Simulation summary

crystal, symmetry, method, result
Zr2RhB6, Pbam, r2SCAN, unscreened plasma energy of free electrons 2.45 eV; least unscreened plasma energy over polarisations 2.13 eV; lowest plasmon 20.70 eV; sunlight absorbed by an opaque piece 45 %; daylight through a 10 nm film 27 %; width of hyperbolic range 0.00 eV
Bi1 Mg4 Sn2, "P21/m, monoclinic", r2SCAN, unscreened plasma energy of free electrons 4.43 eV; least unscreened plasma energy over polarisations 3.36 eV; lowest plasmon 13.05 eV; plasmonic quality −ε1/ε2 at 633 nm 0.37; sunlight absorbed by an opaque piece 32 %; daylight through a 10 nm film 17 %
Au1 Pt1 Sc1 Y1, "P4mm, tetragonal", r2SCAN, unscreened plasma energy of free electrons 5.98 eV; least unscreened plasma energy over polarisations 5.56 eV; lowest plasmon 11.67 eV; plasmonic quality −ε1/ε2 at 633 nm 0.57; sunlight absorbed by an opaque piece 39 %; daylight through a 10 nm film 53 %
Au1 Ba1 Zn2, "R3m, rhombohedral", r2SCAN, unscreened plasma energy of free electrons 5.03 eV; least unscreened plasma energy over polarisations 2.80 eV; lowest plasmon 7.57 eV; plasmonic quality −ε1/ε2 at 633 nm 0.96; sunlight absorbed by an opaque piece 37 %; daylight through a 10 nm film 48 %
Si1 V1 Zr1, "I4/mmm, tetragonal", r2SCAN, unscreened plasma energy of free electrons 3.39 eV; least unscreened plasma energy over polarisations 2.62 eV; lowest plasmon 18.01 eV; sunlight absorbed by an opaque piece 44 %; daylight through a 10 nm film 22 %; width of hyperbolic range 0.00 eV
Au3 Ca2 Mg1, "P-3m1, trigonal", r2SCAN, unscreened plasma energy of free electrons 4.94 eV; lowest plasmon 11.13 eV; plasmonic quality −ε1/ε2 at 633 nm 1.3; sunlight absorbed by an opaque piece 23 %; daylight through a 10 nm film 42 %; width of hyperbolic range 0.00 eV
Hf1 Ni4 Si4 Zr2, "Immm, orthorhombic", r2SCAN, unscreened plasma energy of free electrons 2.04 eV; least unscreened plasma energy over polarisations 1.28 eV; lowest plasmon 19.31 eV; sunlight absorbed by an opaque piece 47 %; daylight through a 10 nm film 24 %; width of hyperbolic range 0.00 eV
Hf4RhGa, I422, r2SCAN, unscreened plasma energy of free electrons 3.16 eV; least unscreened plasma energy over polarisations 1.69 eV; lowest plasmon 16.60 eV; plasmonic quality −ε1/ε2 at 633 nm 0.51; sunlight absorbed by an opaque piece 36 %; daylight through a 10 nm film 30 %